Calculated properties

Compound; Space group; Theory; Result
lithium metahafnate (Li₂HfO₃); C2/c; r²SCAN; "electron polaron coupling constant α 2.89; E_b (electron polaron) 222 meV; polaron effective mass m*_p (electron) 1.4 m_e; Fröhlich polaron coupling constant for holes 4.41; binding energy of the hole polaron 355 meV; average LO phonon energy 75 meV"
Hg(ClO3)(OH); Pbcm; r2SCAN+rVV10 and r2SCAN; "electron polaron coupling constant α 5.77; Fröhlich polaron coupling constant for holes 8.49; average LO phonon energy 29 meV"
InSiTe; R3̄m; r2SCAN+rVV10 and r2SCAN; "electron polaron coupling constant α 0.149; E_b (electron polaron) 3.0 meV; polaron effective mass m*_p (electron) 0.14 m_e; Fröhlich polaron coupling constant for holes 0.260; binding energy of the hole polaron 5.2 meV; h⁺ polaron eff. mass 0.25 m_e"
Ba₄Ir₃TaO₁₂; R3̄m; r²SCAN; "electron polaron coupling constant α 1.84; E_b (electron polaron) 91 meV; polaron effective mass m*_p (electron) 1.1 m_e; Fröhlich polaron coupling constant for holes 2.78; binding energy of the hole polaron 139 meV; h⁺ polaron eff. mass 3.9 m_e"
bixbyite-type dithulium trisulfide; -; r²SCAN; "electron polaron coupling constant α 1.45; E_b (electron polaron) 56 meV; polaron effective mass m*_p (electron) 0.73 m_e; Fröhlich polaron coupling constant for holes 2.10; binding energy of the hole polaron 83 meV; h⁺ polaron eff. mass 2.1 m_e"
Sm₂O₂(CN₂); P3̄m1; r²SCAN; "electron polaron coupling constant α 2.29; E_b (electron polaron) 146 meV; polaron effective mass m*_p (electron) 1.3 m_e; Fröhlich polaron coupling constant for holes 5.32; binding energy of the hole polaron 354 meV; h⁺ polaron eff. mass 21 m_e"
Cu₂In₂SiS₆; Cc; r²SCAN; "electron polaron coupling constant α 0.622; E_b (electron polaron) 15 meV; polaron effective mass m*_p (electron) 0.24 m_e; Fröhlich polaron coupling constant for holes 1.62; binding energy of the hole polaron 40 meV; h⁺ polaron eff. mass 1.8 m_e"
cubic trisilicon tetranitride; -; r²SCAN; "electron polaron coupling constant α 0.794; E_b (electron polaron) 101 meV; polaron effective mass m*_p (electron) 0.46 m_e; Fröhlich polaron coupling constant for holes 1.59; binding energy of the hole polaron 205 meV; h⁺ polaron eff. mass 1.3 m_e"
BaAs₂P; C2/m; r2SCAN+rVV10 and r2SCAN; "electron polaron coupling constant α 0.681; E_b (electron polaron) 11 meV; polaron effective mass m*_p (electron) 0.52 m_e; Fröhlich polaron coupling constant for holes 0.692; binding energy of the hole polaron 11 meV; h⁺ polaron eff. mass 0.57 m_e"
BaSr2O3; P-3m1; r²SCAN; "electron polaron coupling constant α 2.82; E_b (electron polaron) 159 meV; polaron effective mass m*_p (electron) 1.0 m_e; average LO phonon energy 54 meV"
BaBiO₂Cl; Cmcm; r²SCAN; "electron polaron coupling constant α 3.47; E_b (electron polaron) 138 meV; polaron effective mass m*_p (electron) 2.2 m_e; Fröhlich polaron coupling constant for holes 7.30; average LO phonon energy 39 meV"
BaCa2P2; P-3m1; r2SCAN+rVV10 and r2SCAN; "electron polaron coupling constant α 1.55; E_b (electron polaron) 49 meV; polaron effective mass m*_p (electron) 0.82 m_e; average LO phonon energy 31 meV"